Computed values

GGA-PBE run on orthorhombic F8FeMn2Zn in Immm, no. 71 finished: total magnetic moment per atom = 0.5 μB per atom
GGA-PBE run on half-Heusler BiMnPt finished: total magnetic moment per atom = 1.4 μB per atom
r2SCAN+rVV10 run on rhombohedral S8Sc5U3 in R-3m, no. 166 finished: total magnetic moment per atom = 0.5 μB per atom
r²SCAN run on HfIr2B2 in Cc finished: total magnetic moment per atom = 0.0 μB per atom
HSE run on Cr2SiO4 in Fddd finished: total magnetic moment per atom = 0.0 μB per atom
r²SCAN run on trigonal Al2O7Rb2Sb2 in P-3m1, no. 164 finished: total magnetic moment per atom = 0.0 μB per atom
r²SCAN run on tetragonal Ge2La2OsRu in P-4m2, no. 115 finished: total magnetic moment per atom = 0.0 μB per atom
r²SCAN run on triclinic Cu3NiO4 in P-1, no. 2 finished: total magnetic moment per atom = 0.1 μB per atom